Computed values

Compound & Space group & System & Method & Calculated smallest direct gap [eV] \\
\hline
KSiO2H & Cmcm & on the lattice of KCO2H & GW (G0W0 from r²SCAN) & 4.249 \\
Ge3Si5 & No. 115 & +1.2% isotropic strain within the (110) plane & HSE12s & 1.129 \\
HgBe3S2Se2 & Pmm2 & +1.6% biaxial strain in the (001) plane, other dimensions held & HISS & 2.771 \\
PbGe8Si3 & P3m1 & at 2 GPa & r²SCAN50 & 1.717 \\